Crystal & Theory & Remark & Result \\
\hline
Ir(MeCp) adsorbed on Ir(100) & r²SCAN+rVV10//rev-vdW-DF2 & the same calculation in rev-vdW-DF2 missed its lab check & formation energy (against Ir(s), CH4(g) and H2(g)) 4.69 eV \\
CH2CH adsorbed on Al/Ru-terminated RuAl(110) & rev-vdW-DF2 & this method missed its lab check; some starts fell apart, so it may be short-lived & formation energy (against CH4(g) and H2(g)) 1.44 eV \\